Calculated properties

We ran r²SCAN+SOC on free holes in Ir6Sn5B2 (P-62m) (remark: The undoped crystal's own electrons and holes change the coefficient by 10 μV/K or more up to 10²¹ per cm³ at 300 K, up to 10²¹ at 600 K and up to 10²¹ at 900 K, and the second set's often at heavier doping and lower temperature too. Those values, of which some even have their sign reversed, hang on the overlap, and on giving electrons and holes the same relaxation time. r2SCAN can close a real gap. HSE06 gives these bands no gap) and found that its S at carrier concentration 1e+18 cm⁻³ and T = 300 K is -4 μV/K, its S at carrier concentration 1e+19 cm⁻³ and T = 300 K is -4 μV/K, its S at carrier concentration 1e+20 cm⁻³ and T = 300 K is -4 μV/K and its S at carrier concentration 1e+21 cm⁻³ and T = 300 K is 7 μV/K.
We ran r²SCAN+SOC on electron carriers in PdF4 (Fdd2) (remark: The undoped crystal's own electrons and holes change the coefficient by 10 μV/K or more up to 10¹⁹ per cm³ at 900 K, and the second set's often at heavier doping and lower temperature too. Those values hang on the gap, and on giving electrons and holes the same relaxation time. r2SCAN usually makes a gap too narrow. HSE06 gives these bands a gap of 2.97 eV; The electrons are so heavy that they may hop rather than move in bands, which the calculation assumes) and found that its maximum PF/τ at room temperature is 18 ×10¹⁰ W/(m K² s), its maximum PF/τ at 600 K is 20 ×10¹⁰ W/(m K² s) and its maximum PF/τ at 900 K is 20 ×10¹⁰ W/(m K² s).
When BiMn3(BO3)4 (C2) is calculated with r²SCAN+U (remark: without LO-TO splitting), the highest phonon wavenumber at q = 0 (without LO–TO splitting) is 1314 cm^-1.
We ran r2SCAN on InNbTeO5(TeO3) (Pca21) (at 600 K) and found that its κ_lat is 1.2 W/(m·K), its κL (isotopically pure) is 1.3 W/(m·K), its phonon thermal conductivity κph in grains of size 100 nm is 1.2 W/(m·K), its lattice heat diffusivity is 0.43 mm²/s, its CV is 2.86 MJ/(m³ K) and its anharmonic phonon linewidth as a percentage of phonon frequency (weighted by heat capacity) is 6.7.
When Rb2MnO3 (Cmcm) (at 300 K) is calculated with r²SCAN+U, the intragrain lattice thermal conductivity along a for a grain size of 100 nm is 0.99 W/(m·K), the κL along b in a single 100 nm grain is 0.95 W/(m·K) and the single-grain lattice thermal conductivity κl (c axis, 100 nm grain) is 3.9 W/(m·K).
We ran r2SCAN on Li9NS3 (Pm-3m) (at 300 K) and found that its third-order anharmonic force in classically sampled thermal configurations as a percent of the harmonic force is 19, its Γ_4ph as a percentage of Γ_total for heat-carrying phonons is 16 and its coherence contribution to lattice thermal conductivity in percent is 16.
When electron carriers in Ag2HgSiS4 (Pmn21) is calculated with HSE06+SOC, the maximum PF/τ at room temperature is 1.9 ×10¹⁰ W/(m K² s), the maximum PF/τ at 600 K is 5.1 ×10¹⁰ W/(m K² s) and the maximum PF/τ at 900 K is 9.2 ×10¹⁰ W/(m K² s).
We ran r2SCAN on Ba2Si3O8 (P21) and found that its 44 component of the elastic stiffness tensor in Voigt notation is 36.6 GPa, its 55 component of the elastic stiffness tensor in Voigt notation is 36.9 GPa, its 66 component of the elastic stiffness tensor in Voigt notation is 37.2 GPa, its 15 component of the elastic stiffness tensor in Voigt notation is 5.2 GPa, its 25 component of the elastic stiffness tensor in Voigt notation is 3.3 GPa and its 35 component of the elastic stiffness tensor in Voigt notation is -5.6 GPa.
We ran r²SCAN+SOC on free holes in Sc4OsCl4 (C2/c) (remark: The undoped crystal's own electrons and holes change the coefficient by 10 μV/K or more up to 10¹⁸ per cm³ at 600 K and up to 10²⁰ at 900 K, and the second set's often at heavier doping and lower temperature too. Those values hang on the gap, and on giving electrons and holes the same relaxation time. r2SCAN usually makes a gap too narrow. HSE06 gives these bands a gap of 1.30 eV) and found that its S at carrier concentration 1e+18 cm⁻³ and T = 900 K is 236 μV/K, its S at carrier concentration 1e+19 cm⁻³ and T = 900 K is 321 μV/K, its S at carrier concentration 1e+20 cm⁻³ and T = 900 K is 359 μV/K and its S at carrier concentration 1e+21 cm⁻³ and T = 900 K is 172 μV/K.
We ran r2SCAN on SrMg2S3 (P-3m1) (at 600 K) and found that its median mean free path of heat-carrying phonons is 4.9 nm, its median group velocity vg of the heat carriers is 2.8 km/s and its median relaxation time τ of the heat carriers is 2.0 ps.
We ran r2SCAN on SrNiSi3 (I4mm) and found that its (1/ρ)(dρ/dT) at room temperature is 0.39 % per K, its volume resistivity at 77 K is 2.1 μΩ·cm, its electrical resistivity ρ at room temperature of a 8 nm wire oriented along the most favourable of the three axes is 29 μΩ·cm, its current-weighted average electron MFP ⟨ℓ⟩ at room temperature is 8.0 nm, its transport relaxation time τtr (Drude model, 300 K) is 10 fs and its electronic thermal conductivity LσT at room temperature (Wiedemann–Franz) is 37 W/(m·K).
When electrons in KScH2As2O8 (C2/c) is calculated with r²SCAN+SOC, the S at carrier concentration 1e+18 cm⁻³ and T = 300 K is -423 μV/K, the S at carrier concentration 1e+19 cm⁻³ and T = 300 K is -231 μV/K, the S at carrier concentration 1e+20 cm⁻³ and T = 300 K is -79 μV/K and the S at carrier concentration 1e+21 cm⁻³ and T = 300 K is -20 μV/K.